Computed values

According to r²SCAN+rVV10, a nanosheet of Mn2AsPTe6 (remark: doubtful) has a WF of 4.33 eV.

According to RPBE, a nanosheet of TaMoO4 (+1.5% biaxial strain in its plane) has a WF of 7.40 eV.

At the DFT-LDA level, a nanosheet of GaSb (remark: doubtful) shows a WF of 5.22 eV.

At the rev-vdW-DF2 level, a nanosheet of SnZrS2Te2 (remark: doubtful) shows a WF of 4.51 eV.